First-principles data

r2SCAN gives the Au-Sn compound AuSn (P6_3/mmc) (NiAs-type structure, in shear on (0001) along [1-100], other stresses relaxed) a true shear stress (at 14% shear strain) of 2.65 GPa and a true shear stress (at 17.5% shear strain) of 2.10 GPa.

r2SCAN gives cobalt silicide (CoSi2) (Fm-3m) (fluorite-type structure, under a constant hydrostatic tension of 2 GPa, in shear on (001) along [110], other stresses relaxed, stress and strain counted from the hydrostatic state) (remark: the structure may change to another form before the highest stress; past the first instability in r2SCAN) a true shear stress (at 14.9% shear strain) of 10.3 GPa, a true shear stress (at 15.8% shear strain) of 10.4 GPa, a true shear stress (at 17.5% shear strain) of 12.2 GPa, a true shear stress (at 21% shear strain) of 16.2 GPa, a true shear stress (at 24.5% shear strain) of 19.9 GPa and a true shear stress (at 28% shear strain) of 23.2 GPa.

RPBE predicts that hafnium carbide (HfC) (Fm-3m) (in shear on (111) along [11-2], other stresses relaxed) (remark: past the first instability in r2SCAN) has a true shear stress (at 42% shear strain) of 49.5 GPa, a true shear stress (at 45.5% shear strain) of 48.8 GPa and a true shear stress (at 49% shear strain) of 47.4 GPa.

RPBE predicts that TiSi2 (Cmcm) (C49 structure, axes a < c < b, in shear on (001) along [100], other stresses relaxed) has a true shear stress (at 1.4% shear strain) of 1.79 GPa, a true shear stress (at 3.5% shear strain) of 4.42 GPa, a true shear stress (at 7% shear strain) of 8.51 GPa, a true shear stress (at 10.5% shear strain) of 12.1 GPa and a true shear stress (at 14% shear strain) of 14.7 GPa.

PBEsol predicts that Ag (Fm-3m) (in shear on (111) along [1-10], other stresses relaxed) has a true shear stress (at 1.4% shear strain) of 0.32 GPa, a true shear stress (at 3.5% shear strain) of 0.78 GPa, a true shear stress (at 7% shear strain) of 1.40 GPa, a true shear stress (at 10.5% shear strain) of 1.75 GPa, a true shear stress (at 12.2% shear strain) of 1.79 GPa and a true shear stress (at 14% shear strain) of 1.78 GPa.

r2SCAN gives tungsten carbide (WC) (P-6m2) (WC-type structure, in shear on (10-10) along [0001], other stresses relaxed) a true shear stress (at 1.4% shear strain) of 4.44 GPa, a true shear stress (at 3.5% shear strain) of 11.0 GPa, a true shear stress (at 7% shear strain) of 21.2 GPa, a true shear stress (at 10.5% shear strain) of 29.6 GPa, a true shear stress (at 12.2% shear strain) of 32.5 GPa and a true shear stress (at 14% shear strain) of 34.1 GPa.

PBEsol gives the Ir-Al compound IrAl3 (P6_3/mmc) (Na3As-type structure, in shear on (11-20) along [1-100], other stresses relaxed) a true shear stress (at 1.4% shear strain) of 0.37 GPa, a true shear stress (at 3.5% shear strain) of 1.06 GPa, a true shear stress (at 7% shear strain) of 2.45 GPa, a true shear stress (at 10.5% shear strain) of 3.49 GPa, a true shear stress (at 14% shear strain) of 5.00 GPa and a true shear stress (at 17.1% shear strain) of 6.25 GPa.

RPBE gives an ordered alloy with P substituting for 1 of 16 Ge atoms in Ge (Fd-3m) (neutral Ge15P cell of symmetry F-43m, in shear on (111) along [11-2], other stresses relaxed) a true shear stress (at 35% shear strain) of 4.33 GPa and a true shear stress (at 38.5% shear strain) of 4.18 GPa.

r2SCAN gives Mo3Al (Pm-3n) (Cr3Si-type structure, in shear on (001) along [110], other stresses relaxed) a true shear stress (at 21% shear strain) of 19.5 GPa, a true shear stress (at 24.5% shear strain) of 21.2 GPa, a true shear stress (at 28% shear strain) of 22.3 GPa, a true shear stress (at 31.5% shear strain) of 22.7 GPa, a true shear stress (at 35% shear strain) of 22.3 GPa and a true shear stress (at 38.5% shear strain) of 20.1 GPa.

r2SCAN gives copper iodide (CuI) (F-43m) (in shear on (111) along [1-10], other stresses relaxed) a true shear stress (at 42% shear strain) of 2.68 GPa and a true shear stress (at 43.8% shear strain) of 2.66 GPa.

rev-vdW-DF2 gives hafnium sulfide (HfS2) (P-3m1) (1T polytype, in shear on (0001) along [2-1-10], other stresses relaxed) (remark: the indices depend on the axes' setting, which may be turned 180° about c from the usual one) a true shear stress (at 9.6% shear strain) of 0.55 GPa, a true shear stress (at 10.5% shear strain) of 0.53 GPa and a true shear stress (at 14% shear strain) of 0.39 GPa.

RPBE predicts that niobium phosphide (NbP) (I4_1md) (NbAs-type structure, in shear on (001) along [110], other stresses relaxed) has a true shear stress (at 1.4% shear strain) of 1.46 GPa, a true shear stress (at 3.5% shear strain) of 3.65 GPa, a true shear stress (at 7% shear strain) of 7.24 GPa, a true shear stress (at 10.5% shear strain) of 10.5 GPa, a true shear stress (at 14% shear strain) of 13.1 GPa and a true shear stress (at 17.5% shear strain) of 14.9 GPa.

RPBE gives the Co-Al compound CoAl (Pm-3m) (in shear on (123) along [11-1], other stresses relaxed) a true shear stress (at 1.4% shear strain) of 1.29 GPa, a true shear stress (at 3.5% shear strain) of 3.35 GPa, a true shear stress (at 7% shear strain) of 6.54 GPa, a true shear stress (at 10.5% shear strain) of 9.44 GPa, a true shear stress (at 14% shear strain) of 12.0 GPa and a true shear stress (at 17.5% shear strain) of 14.0 GPa.